Computed values

1. In2Cu2SO3 (Cm): DFT (r2SCAN) (remark: without LO-TO splitting) maximum zone-center phonon frequency (no LO-TO splitting) 597 cm-1
2. W2TiC2 (Immm): DFT (r2SCAN) ΔEf -0.37 eV per atom
3. Ca2NBr (R-3m): WC computed direct band gap 2.350 eV
4. D019 WCo3 (P63/mmc), -2% uniaxial strain along [0001]: DFT-PBEsol computed band gap 0.00 eV
5. Ta2LiKO6 (Fm-3m): optPBE-vdW mean atomic volume 12.8 Å3/atom
6. Al2B3N5 (Imm2), under biaxial strain of +1% in the (001) plane: DFT-PBEsol E(ε) − E(0) 2.301 meV/atom, ⟨σ∥⟩ (tension positive) 5.048 GPa
7. LaNiPdAs2 (I-4m2): rMS-RPBEl average DOS within approximately ±0.2 eV of the Fermi level 0.383 states/eV per atom
8. GaCu2ScO4 (P-3m1): PET-OMat-S (machine-learned potential) Hill shear modulus 42.96 GPa, polycrystalline Young's modulus (Hill) 116.9 GPa, second-order elastic constant C11 195.6 GPa, second-order elastic constant C12 76.41 GPa, second-order elastic constant C13 96.80 GPa, second-order elastic constant C33 393.0 GPa
9. SnPb3MgTe5 (R3m): B3LYP computed direct band gap 1.540 eV
10. Be4MgSSe4 (I-4m2): DFT (r2SCAN) (remark: doubtful) direction-averaged hole mass mh (harmonic mean) 0.566 m_e
11. AlIn4P4Sb (Imm2): hybrid DFT (HSE06) (remark: doubtful) direction-averaged hole mass mh (harmonic mean) 0.202 m_e
12. InNi3 (Pm-3m), uniaxially strained by +1% along [110]: r²SCAN-L average DOS within approximately ±0.2 eV of the Fermi level 0.821 states/eV per atom, mean carrier speed at the Fermi energy 2.675 10⁵ m/s, spin polarisation near the Fermi level -62.60 %, max. atomic spin moment ms 0.302 μ_B
13. Au2ZnGa2 (P-3m1): DFT (r2SCAN) minimum optical phonon frequency ω_min at the Γ point (imaginary modes negative) 16.32 cm-1
14. Sn3CoRe2 (Cmmm), with the lattice vectors of Mn2CoSn3: DFT-PBEsol average DOS within approximately ±0.2 eV of the Fermi level 0.856 states/eV per atom, spin polarisation near the Fermi level -30.12 %, max. atomic spin moment ms 0.424 μ_B
15. Co2HfSi2 (I4/mmm): DFT (r2SCAN) mean atomic volume 13.1 Å3/atom
16. TaLuN2O (Pmc21): DFT-PBEsol static dielectric constant κ 37.4